Computed values

crystal; symmetry; system; theory; remark; result; experimental value
(10-10)-oriented hexagonal Zn3Se2Te surface; P63mc; 10.6 Å thick; HSE06; -; EA 3.5 eV; -
(100)-oriented tetragonal MoCs2OF5 surface; I4mm; 9.7 Å thick; r2SCAN+D3(BJ); doubtful: it includes the strain energy of another functional's geometry; surface energy per unit area 0.2 J/m²; -
monoclinic Ni3RuTi4Si4; Pm; Sb_Si defect (site 4 of 4), 1 of 8 replaced; PET-OMAD-S (machine-learned potential); -; energy of substitution 1.3 eV; -
(100)-oriented tetragonal Nb2ZrHfSi2 surface; I4mm; 7.6 Å thick; r2SCAN+SOC; -; electron work function 4.0 eV; -
trigonal Cd3SSe2; P3m1; In_Cd defect (site 3 of 6), 1 of 18 replaced; HSE06; doubtful; "cell spin magnetic moment 0.000 μ_B; largest on-site spin moment 0.000 μ_B"; -
stannite SnCdCu2S4; I-42m; Ca_Cu defect, x_Ca = 12.5%; HSE06; doubtful; calculated max. energy gap near EF 0.950 eV; undoped SnCdCu2S4 (stannite, I-42m): band gap = 1.29 eV (direct)
LaRh2P2; P4/nmm; (100) surface, 8.3 Å film; r2SCAN+SOC; -; surface energy per unit area 1.1 J/m²; -
Ni2B; Pnma; (001) surface, 9.3 Å film; HSE12; -; electron work function 4.9 eV; -
Ti3B2; P4/mbm; Zr substituting for Ti (12-fold site), 1 in 18; PBEsol; -; energy of substitution 0.8 eV; -
tetragonal Al2GaInN4; I-42m; neutral V_Ga defect, relative to the pure elements, supercell of 32 atoms; PET-OMat-S (machine-learned potential); -; E_f 7.1 eV; -
(100)-oriented orthorhombic Si2CSn surface; Fmm2; 12.8 Å thick; HSE06; -; calculated energy gap 1.3 eV; -
PdNiGe; P4/nmm; Au substituting for Pd, 12.5% Au; HSE12s; -; electronic density of states near the Fermi level (within about 0.4 eV) 0.235 states/eV per atom; -